Relaxed structures from a DFT study of the aqueous cleavage of the Si-C bond of Si(OH)3-CH2Si(OH)3 (a cluster model of SiC or SiCO) by acid hydrolysis with H3O⁺; 3 further explicit waters

They can include metastable forms and fragments. Learned potentials proposed many of the starting structures.

The reactants' complex (1 C, 17 H, 10 O and 2 Si atoms, charge +1, singlet), relaxed in B3LYP-D4 in a continuum of water:
30
pbc="F F F"
O -0.394 -1.044 1.502
Si 1.229 -0.68 1.56
O 1.801 -0.755 3.097
O 1.983 -1.848 0.697
C 1.535 1.045 0.961
Si 0.772 1.64 -0.614
O -0.871 1.606 -0.552
O 1.347 3.159 -0.867
O 1.116 0.701 -1.938
O 0.91 -2.041 -1.861
O -1.379 -2.131 -0.678
O -2.004 1.12 1.878
O -2.491 -0.174 -1.829
H -1.027 -0.323 1.748
H 1.757 -1.598 3.574
H 1.698 -2.021 -0.228
H 1.191 1.734 1.755
H 2.628 1.188 0.886
H -1.31 1.561 0.334
H 1.031 3.666 -1.631
H 1.933 0.894 -2.424
H 1.19 -2.536 -2.646
H 0.99 -1.08 -2.072
H -1.945 0.558 -1.448
H -1.061 -1.761 0.21
H -1.914 -1.363 -1.138
H -1.813 1.706 2.629
H -2.967 0.992 1.887
H -3.406 0.01 -1.562
H -0.528 -2.223 -1.23

The products' complex (1 C, 17 H, 10 O and 2 Si atoms, charge +1, singlet), relaxed in B3LYP-D4 in a continuum of water:
30
pbc="F F F"
O 1.385 0.328 -0.586
Si 1.743 -1.101 0.176
O 2.227 -0.723 1.69
O 0.277 -1.89 0.176
C 3.051 -2.081 -0.662
Si -2.729 0.412 -0.256
O -2.527 -0.051 -1.8
O -2.143 1.942 0.01
O -1.973 -0.537 0.82
O -4.326 0.496 0.07
O -0.025 0.121 -2.869
O 0.584 1.054 3.091
O 0.314 2.223 0.79
H 0.786 1.521 0.21
H 1.662 -0.144 2.251
H -1.163 -1.047 0.566
H 3.198 -3.049 -0.156
H 2.771 -2.278 -1.709
H -1.628 -0.012 -2.21
H -2.485 2.677 -0.523
H 4.009 -1.537 -0.654
H 0.372 1.865 1.739
H -4.889 -0.275 -0.096
H 0.224 -0.662 -3.389
H 0.909 0.281 -1.46
H 0.066 0.871 -3.48
H -0.238 0.67 3.441
H 0.976 1.551 3.827
H -0.662 2.185 0.514
H 0.233 -2.81 0.48

An intermediate (1 C, 17 H, 10 O and 2 Si atoms, charge +1, singlet), relaxed in B3LYP-D4 in a continuum of water:
30
pbc="F F F"
O -3.516 -0.296 1.722
Si -1.915 -0.338 1.518
O -1.294 -1.805 1.763
O -1.29 0.882 2.361
C -1.526 0.079 -0.398
Si -0.918 0.467 -2.255
O -0.118 1.865 -2.155
O -2.219 0.566 -3.206
O -0.08 -0.829 -2.714
O 1.358 -1.709 1.445
O 1.348 0.976 2.035
O 2.018 1.549 -0.564
O 2.059 -1.135 -1.148
H -4.085 -1.014 1.403
H -0.304 -1.908 1.672
H -0.3 1.02 2.308
H -2.05 -0.83 -0.725
H -2.067 1.033 -0.326
H 0.704 1.885 -1.587
H -2.8 1.343 -3.182
H 0.743 -1.05 -2.191
H 1.527 -0.803 1.802
H -0.46 0.032 -0.123
H 1.91 -2.314 1.966
H 1.909 1.425 2.685
H 1.626 1.312 1.146
H 2.254 0.622 -0.815
H 2.806 2.087 -0.74
H 1.851 -1.475 -0.242
H 2.829 -1.636 -1.458

An intermediate (1 C, 17 H, 10 O and 2 Si atoms, charge +1, singlet), relaxed in B3LYP-D4 in a continuum of water:
30
pbc="F F F"
O -1.159 -0.545 0.897
Si -1.824 -1.613 -0.166
O -1.578 -0.894 -1.648
O -0.972 -3.009 -0.049
C -3.598 -1.972 0.142
Si 2.455 -0.213 0.723
O 3.863 -0.379 1.433
O 1.287 -0.612 1.722
O 2.262 0.264 -0.727
O -2.145 1.917 1.228
O -0.669 3.037 -0.81
O 6.07 0.145 0.204
O 0.232 0.97 -2.009
H 0.321 -0.581 1.415
H -1.904 -1.326 -2.454
H -0.02 -3.011 -0.235
H -4.008 -2.619 -0.65
H -3.73 -2.481 1.109
H 4.735 -0.168 0.952
H -0.141 1.815 -1.55
H -1.97 2.279 2.113
H -4.18 -1.036 0.158
H -1.551 0.362 1.027
H -3.11 1.964 1.121
H -1.248 2.716 -0.077
H -1.236 3.592 -1.369
H 6.45 0.995 0.483
H 6.759 -0.511 0.4
H -0.464 0.25 -1.913
H 1.075 0.664 -1.47
